Computed values

crystal  method  remark  electron barrier [eV]  hole barrier [eV]
hexagonal Co(0001) contact to GaPO$_{4}$(0001)  r²SCAN+rVV10 with HSE06 band edges  this method failed a lab check: a barrier's change between two metals on one substrate  2.27  4.44
Sb(01$\bar{1}$5) contact to GaF$_{3}$(0001)  r²SCAN+rVV10 with HSE06 band edges  this method failed a lab check: a barrier's change between two metals on one substrate  1.93  5.83